We ran HSE on La incorporated on the Hf sublattice next to C incorporated on the O sublattice in monoclinic HfO₂ [#14] (charge +2, spin 1/2, on the O site with 3 Hf at a mean 2.08 Å, about C1 symmetry, nucleus: O with 1 C at 1.42 Å and 3 Hf at 2.21 to 2.34 Å, 1.42 Å from the atom with the most spin) and found that its oxygen-17 hyperfine interaction tensor eigenvalue closest to zero is 1.36 MHz, its principal component of A(¹⁷O) with the second-largest magnitude is 3.06 MHz, its largest-magnitude principal value of the ¹⁷O hyperfine tensor is -39.6 MHz and its core-polarization contribution to the ¹⁷O isotropic hyperfine coupling constant is 9.81 MHz.
When a Hf atom (bonded to 6 O at 1.92 to 2.62 Å; 2.4 Å from the defect's centre; 1.3 Å into the orthorhombic Hf0.5Zr0.5O2 from the interface) at an O vacancy (charge -2; 3.0 Å into the orthorhombic Hf0.5Zr0.5O2 from the interface) in a stack of amorphous SiO₂ with an orthorhombic Hf₀.₅Zr₀.₅O₂(100) overlayer is calculated with HSE06 ΔSCF (remark: atoms' shifts narrowly missed their lab check; one small model of the interface; the alloy is an ordered stand-in; the frozen core made Hf's shifts 21% too large in test molecules), the E_B(Hf 4f, with defect) − E_B(Hf 4f, same atom without defect) is -1.50 eV.
We ran r2SCAN+rVV10 + SOC on Nb on Pt's site in free-standing monolayer 1T-PtS2 (remark: such values missed their lab check) and found that its trap level E_t − E_v (+1/0) is 0.89 eV, its trap depth E_c − E_t (+1/0) is 1.13 eV, its vacuum-referenced (+1/0) charge transition level is -5.71 eV, its trap level E_t − E_v (0/−1) is 2.17 eV, its trap depth E_c − E_t (0/−1) is -0.15 eV and its vacuum-referenced (0/-1) charge transition level is -4.43 eV.
We ran DD-r2SCAN on a Se substitutional next to a Bi substitutional in diamond cubic Si [#227] (minimum-energy configuration at every charge state) and found that its trap level E_t − E_v (+1/0) is 0.90 eV, its pressure coefficient of the (+1/0) transition level relative to the valence band maximum is -5 meV/GPa and its d[E_C − ε(+1/0)]/dP is -12 meV/GPa.
We ran GGA-PBEsol on randomly placed Zn atoms on Si sites in TiSi2 [Fddd] (11.9 per 100 lattice sites, or 18% of the Si sites) and found that its typical d_NN(Zn–Zn) is 2.77 Å, its typical interatomic distance from zinc to the closest titanium atom is 2.62 Å, its typical interatomic distance from zinc to the closest silicon atom is 2.57 Å, its typical d_NN(Ti–Ti) is 3.13 Å, its typical interatomic distance from titanium to the closest silicon atom is 2.53 Å and its typical d_NN(Si–Si) is 2.52 Å.
We ran r2SCAN ΔSCF on r2SCAN+rVV10 geometries on an O atom (bonded to H and C) of intact adsorbed HCOOH on clean Pt(111) (surface coverage 0.94 nm⁻²) (remark: not checked against measurements) and found that its O 1s BE shift (adsorbate-free surface WF added, ref. O bound to H and C in HCOOH gas) is -1.91 eV, its initial-state part of the O 1s shift (relative to O bonded to H and C in gaseous HCOOH, after adding the adsorbate-free surface's work function) is 1.26 eV and its final-state (screening) part of the O 1s shift (relative to O bonded to H and C in gaseous HCOOH, after adding the adsorbate-free surface's work function) is -3.17 eV.
We ran r2SCAN + SOC on MoCo₂B₄ [#71] (remark: not checked against measurements) and found that its Sharvin conductance per unit area through the (001) plane is 0.390 ×10¹⁵ S/m², its Sharvin conductance per unit area through the (100) plane is 0.511 ×10¹⁵ S/m², its Sharvin conductance per unit area through the (010) plane is 0.597 ×10¹⁵ S/m², its Sharvin conductance per unit area through the (110) plane is 0.575 ×10¹⁵ S/m², its Sharvin conductance per unit area through the (101) plane is 0.508 ×10¹⁵ S/m² and its Sharvin conductance per unit area through the (011) plane is 0.587 ×10¹⁵ S/m².
We ran GGA-PBEsol on the band of the bend of SH bonded to Ge (the lower in wavenumber of 2 such; one mode per cell) at the reacting site before the step S-H* + HfCl4 → S-HfCl3* + HCl on SH/H-terminated Ge(100)-(2×1) (one of each per dimer, all SH on the same side of the dimer row) (simulation cell of 1.3 nm²) and found that its harmonic vibrational frequency is 664 1/cm.
When gaseous SnH(OMe) (name: hydrido(methoxo)tin) is calculated with binary-encounter-Bethe (BEB) theory on G0W0 levels//ωB97X-D3(BJ) (remark: this method missed its lab check), the maximum total ionisation cross section by electron impact is 9.78 Å².
When a Zn atom (bonded to 3 O and 1 H; to 3 O without the defect; 1.80 Å from the defect) at an O vacancy holding one H (charge -1; as H on metal; the missing O was bonded to 4 Zn; nearest metals Zn at 1.6 Å, Zn at 1.8 Å, Zn at 1.8 Å, Zn at 2.5 Å and Zn at 3.4 Å) in amorphous Ga-Zn mixed oxide with a molar Ga-to-Zn ratio of 1:5 is calculated with r²SCAN (remark: not checked against measurements; a learned potential made the glass; metals trap two of the electrons, and in HSE06 such forms are almost never as stable as charge +1; without the cell's charged background, about 0.2 eV higher per unit of positive charge; with the core hole its sign may differ), the initial-state chemical shift of the Zn 1s binding energy from its mean in the defect-free film is 0.27 eV and the initial-state chemical shift of the Zn 1s XPS binding energy from the same atom's defect-free value is -0.29 eV.
When the etch step (*O)2SiF2 + Cl(g) → (*O)SiClF2 + *O• (Cl• breaking the Si-O back bond, from the Si side; once the site has reacted with 1 HF) on crystalline SiO₂ in the α-cristobalite form, (101) face, with 4.9 F atoms/nm² (cell area 1.63 nm²) is calculated with RPBE//r2SCAN+rVV10 (remark: r2SCAN+rVV10 missed its lab check on barriers; semilocal DFT tends to lower or remove radicals' barriers; without the halogen atom's spin-orbit coupling), the E_TS − E_separated reactants is 1.24 eV.
When HfSi₂ [#63] (C49 phase (c < a < b setting), uniaxial tension along [001], lateral stresses relaxed) is calculated with r²SCAN (remark: past the first instability in r2SCAN), the minimum acoustic wave modulus ρv_min² (12.5% strain in tension) is 33.4 GPa, the minimum acoustic wave modulus ρv_min² (15% strain in tension) is 19.8 GPa and the minimum acoustic wave modulus ρv_min² (22.5% strain in tension) is -77.8 GPa.
When a single interstitial Co atom in a-Ge₂As₃Se₅ (ε_F = E_g/2, referenced to the VBM) is calculated with HSE06 on r2SCAN geometries (remark: not checked against measurements; a learned potential made the glass; the guest binds to a flaw of the glass in some cells), the most stable charge state is 1 e.
We ran RPBE on an isolated Pt adatom at the A step of stepped Rh(111) (square microfacet) (remark: the same calculation in r2SCAN+rVV10 missed its lab check on metal adatoms) and found that its adatom adsorption energy at the lower step edge, referenced to the isolated atom (negative if bound) is -4.960 eV.
When an ordered monolayer of the sulfonic acid C12H26O3S (R-SO3H → RSO3* + ½ H2, R = dodecyl) on clean Ta(110) (5.21 molecules/nm², 2 per cell) is calculated with rev-vdW-DF2 (remark: this kind of calculation missed its lab check; such changes were mostly too negative; its size may be too small, as electrons may leak into the layer), the work function shift relative to the uncoated surface is -3.11 eV.
When Pd on Ti's site in rutile TiO2 [P42/mnm] (charge 0) is calculated with r²SCAN (remark: such values missed their lab check), the O 1s ΔBE (initial state, defective minus perfect crystal, 6-atom average at 2.0 Å from the defect center) is 0.39 eV, the O 1s ΔBE (initial state, defective minus perfect crystal, 4-atom average at 3.5 Å from the defect center) is -0.02 eV and the O 1s ΔBE (initial state, defective minus perfect crystal, 3-atom average at 3.6 Å from the defect center) is -0.04 eV.
We ran RPBE//rev-vdW-DF2 on the reaction Zr(CH3)2Cp2(g) + 4 SiH3Cl(g) → ZrSi2(s) + CpH(g) + 2 SiCl2(g) + 7/2 C2H4(g) + 4 H2(g) (remark: this method missed its lab check, putting depositions too far uphill) and found that its reaction energy without zero-point or thermal corrections is 3.06 eV, its free energy change of the reaction at 200 °C, 1 bar of each gas is -0.57 eV, its free energy change of the reaction at 300 °C, 1 bar of each gas is -1.31 eV and its free energy change of the reaction at 400 °C, 1 bar of each gas is -2.04 eV.
When CaAu₂ [#74] (monocrystalline with (110) top facet, current flow in the plane of that facet and normal to [1-11], zero surface specularity) is calculated with r2SCAN + a Boltzmann size-effect model (remark: not checked against measurements; its bulk resistivity comes from a calculation that missed its lab check), the resistivity of a 5 nm wide square wire at 295 K is 50.7 uOhm cm, the resistivity of a 10 nm wide square wire at 295 K is 31.9 uOhm cm and the resistivity of a 20 nm wide square wire at 295 K is 22.5 uOhm cm.
We ran r2SCAN with semicore states on an O atom (bonded to 2 Ga and 1 Zn at 1.81 to 1.96 Å) in amorphous In-Ga-Zn oxide (In:Ga:Zn = 2:3:1) (defect-free, quenched sample 7) (remark: such values missed their lab check; a learned potential made the glass) and found that its ¹⁷O NMR quadrupolar coupling parameter C_Q is 4.22 MHz.
We ran r²SCAN on H_i near the Al₂SiO₅/GaN(0001) interface (within GaN at 1.8 Å from interface 1, formed by its Ga face (0001) and Al₂SiO₅, bonding changes from 1 N at charge +1 to 1 Ga at charge -1) (remark: one site in one model; the H stays a proton, with its electrons on the stack's own atoms; its depth differs with its charge; the same calculation in HSE06 missed its lab check) and found that its effective Hubbard correlation energy U of the defect at charge 0 is -1.10 eV.
We ran optB88-vdW//rev-vdW-DF2 on H₂O(ad) on a Mo(110) slab preloaded with 2.3 C5H4Et groups per nm² (A = 1.75 nm²) (remark: the same calculation in rev-vdW-DF2 missed its lab check on clean surfaces) and found that its E_ads (negative if bound) is -0.33 eV.
When S bound to the N vacancy in ZrN [#225] (S uptake from H₂S with H₂ evolution, at a site bordered by 6 Zr, counting the cost of creating the vacancy by moving one N to its elemental phase) is calculated with RPBE on rescaled r2SCAN geometries (remark: not checked against measurements), the solution energy without ZPE correction is 2.49 eV and the zero-point-corrected dissolution energy (zero-point term from r²SCAN) is 2.43 eV.
We ran DFT-LDA on Zn-doped monoclinic Hf₀.₅Zr₀.₅O₂ (P21/c) with Zn on 3.12% of cation sites and charge-compensating vacancies on 1.56% of O sites (epitaxially strained to the (111) plane of the polar phase at 0% biaxial strain, in its own lowest-energy orientation, single Zr₁₆Hf₁₅ZnO₆₃ SQS) (remark: not checked against measurements; the monoclinic phase is strongly distorted) and found that its energy relative to the polar orthorhombic Pca2_1 film is 56.2 meV per formula unit.
We ran LAK with a full core hole on r2SCAN geometries on an O atom (neighbours Ga at 1.85 Å (which has 3 O), Ga at 1.88 Å (4 O), Zn at 1.92 Å (3 O); 2.8 Å from the defect) at an O vacancy (charge 0; the missing O was bonded to 2 Ga and 2 Zn; nearest metals Zn at 1.7 Å, Ga at 1.8 Å, Ga at 1.8 Å, Zn at 2.6 Å and Zn at 3.1 Å) in amorphous Ga-Zn mixed oxide with a molar Ga-to-Zn ratio of 1:1 (remark: such values missed their lab check; a learned potential made the glass) and found that its O K-edge NEXAFS onset shift referenced to the same atom without the defect is -0.31 eV and its O K-edge XANES centroid shift (same atom, with defect minus without) is 0.05 eV.